DFT results

one-shot HSE06 on r2SCAN+rVV10 orbitals and geometries run on isolated slab of 6 cation layers cut parallel to the (-201) plane of β-Ga2O3 (space group C2/m), indexed on a 12.2 × 3.0 × 5.8 Å cell, 2×1 cell, with 1 H2O taken up on each face per 45 Å² cell (remark: not checked against measurements) finished: energy relative to the bulk β (C2/m) phase and free H2O at 0 K = 98.8 meV per cation